Calculated properties

ordered In0.6Ga0.4As0.2Sb0.8 (No. 160), uniaxial strain ∥ [0001]: -1.5% | SOGGA | lowest optical-branch frequency at the BZ center (negative for an imaginary mode): 25.32 cm-1
YbNi4Cd intermetallic (No. 216), -3% equibiaxial strain in (111) | PBEsol | lowest optical-branch frequency at the BZ center (negative for an imaginary mode): 128.6 cm-1
LiSc2TaO6 (lithium scandium tantalum oxide) (No. 146) | r2SCAN | lowest optical-branch frequency at the BZ center (negative for an imaginary mode): 161.9 cm-1
K2RbErI6 (potassium rubidium erbium iodide) (No. 146) | r2SCAN | lowest optical-branch frequency at the BZ center (negative for an imaginary mode): 27.36 cm-1
ordered Cd0.2Zn0.8S0.6Te0.4 (No. 160) | PBEsol | lowest optical-branch frequency at the BZ center (negative for an imaginary mode): 27.61 cm-1
KZrF5 (Immm), -1.5% biaxial strain in the (001) plane, other dimensions held | r2SCAN | lowest optical-branch frequency at the BZ center (negative for an imaginary mode): 13.87 cm-1 | average ε∞: 1.891 | long-wavelength refractive index n∞ averaged over polarisation directions: 1.375
Ni3ZnC (nickel zinc carbide) (No. 221), +1.6% equibiaxial strain in (001) | r2SCAN | lowest optical-branch frequency at the BZ center (negative for an imaginary mode): 138.8 cm-1
ZnPbAsSb (Cc) | r2SCAN | lowest optical-branch frequency at the BZ center (negative for an imaginary mode): 42.67 cm-1